Calculated properties

Co1 Mg14 O16 V1 (space group P4/mmm, tetragonal) by HSE06 => theoretical bandgap 2.49 eV